Computed values

| Formula | System | Functional | Remark | Result |
|---|---|---|---|---|
| interstitial H near the interface of SiO2 on Si(001) | 0.4 Å into the amorphous SiO2 from interface 1, bonded to 1 O at charge +1, bonded to 1 Si at charge -1 | HISS | one site in one model; a metastable level in HSE06; its rebonding leaves an atom further out short of a bond; the same calculation in HSE06 missed its lab check | thermodynamic transition level ε(+1/0) relative to the Si valence band maximum 1.11 eV; thermodynamic transition level ε(0/-1) relative to the Si valence band maximum 1.02 eV |
| an N vacancy near the interface of Si4O5N2 on Si(001) | 1.7 Å into the amorphous Si4O5N2 from interface 1, at a site bonded to 3 Si | DFT-HSE06 | one site in one model; the carrier is trapped on other atoms nearby; its rebonding leaves an atom further out short of a bond; not converged with the cell's size; this method missed its lab check | thermodynamic transition level ε(0/-1) relative to the Si valence band maximum 0.84 eV; separation of the Si conduction-band bottom from the 0/-1 charge-state transition level, E_CBM − ε 0.28 eV; trap energy ET − EV for the 0/-1 transition, with respect to the a-Si4O5N2 valence band 3.28 eV; thermodynamic transition level (0/-1), energy below the conduction band minimum of amorphous Si4O5N2 2.72 eV |